First-principles data

crystal	functional	remark	reaction threshold energy from thermochemistry at 0 K [eV]
the gas-phase dissociative ionization e⁻ + SiH2(nBu) → SiH(nBu) + H⁺ + 2 e⁻	B2GP-PLYP-D3(BJ)//ωB97X-D3(BJ)	not checked against measurements	16.46